Calculated properties

GeBi4Se7 (space group No. 164), Sn dopant on a Bi site (Sn_Bi) (site 2 of 2), substituted fraction x = 1/12; vdW-DF2 (remark: doubtful: the moment doesn't fit the electron count, so bands are partly filled on this k-mesh); net μ_spin per cell: 0.821 Bohr magnetons; maximum atom-resolved spin moment: 0.140 Bohr magnetons